Calculated properties

inward diffusion of F at the Si-terminated CoSi2(111) surface, the most weakly bound atom of an adsorbed layer of 4.0 F atoms/nm² (2 per cell), with the others left on the surface, from its most stable site up to 2.58 Å deep to that 2.58 to 5.16 Å deep by rev-vdW-DF2 (remark: not checked against measurements; the thin clean slab is slightly more stable with its upper planes slid; metastable, as a structure with a displaced host atom lies lower; a whole plane shifted sideways, so it may depend on the slab's size; a lower minimum on the outer side makes the barrier from there higher; the saddle leads to a state with a displaced host atom) -> energy barrier for the entire pathway, neglecting zero-point vibrational energy 0.61 eV, ZPE correction to the activation energy -0.01 eV, rate prefactor ν at 300 °C 3.9e+12 s⁻¹
monoclinic HfO2 [P21/c], Ni on Hf's site, charge -2, spin 1, about C1 symmetry, nucleus: Ni with 4 O at 1.97 to 2.20 Å, part of the defect and with the most spin by HSE06 (remark: not checked against measurements) -> ⁶¹Ni quadrupole coupling constant 7.26 MHz, asymmetry parameter η 0.76